Computed values

2H-WSe2 in P63/mmc, O on Se's site, 2H polytype, at the measured lattice, charge 0, C3v symmetry; HSE06 hybrid DFT; mean distance from O to 3 W neighbours (for the defect's O) 2.063 Å